Li₂Pb [Fm-3m, cubic]
functional: SCAN
computed band gap: 0.00 eV

vacancy-ordered double perovskite Cs₂SnBr₆ [Fm-3m, cubic]
functional: r2SCAN
computed band gap: 1.82 eV

Hg₂PbP₂ [P-4m2, tetragonal]
functional: PBE+D3(BJ)
computed band gap: 0.00 eV

Au₂NaClBr₂ [P3m1, trigonal], at p = 2 GPa
functional: HSE03
computed band gap: 0.85 eV

ordered Sn₀.₂₅Ge₁.₇₅C [P3m1, trigonal]
functional: PBEsol
computed band gap: 0.00 eV

CaZrO₃ [P3m1, trigonal], +1% (0001) biaxial strain
functional: LDA (VWN)
computed band gap: 3.56 eV

L10 NiCu, +1.5% (100) biaxial strain
functional: LDA
computed band gap: 0.00 eV

GaGeN₂ [P6₃/mmc, hexagonal]
functional: r2SCAN
computed band gap: 0.00 eV

In₂Bi [Fd-3m, cubic]
functional: TPSS
computed band gap: 0.00 eV

Pt₆PbSb [P4/mmm, tetragonal]
functional: RPBE
computed band gap: 0.00 eV

TaSbV2O10 [P4], +1.6% biaxial strain in the (001) plane, other dimensions held
functional: RPBE
computed band gap: 1.38 eV

CoNiSi₄ [P4/mmm, tetragonal], uniaxially strained by +1.5% along [001]
functional: AM05
computed band gap: 0.00 eV